Calculated properties

reaction MoO(Cp)* → Mo(Cp)* + O* on Mo(321)
functional: rev-vdW-DF2
d(Mo–O) at the transition state for the bond being cleaved: 2.51 angstrom
TS imaginary mode frequency with a frozen slab (absolute value): 137 1/cm
transition-state net Bader charge of the adsorbate: -1.96 e
zero-point energy contribution to the forward activation barrier: -0.06 eV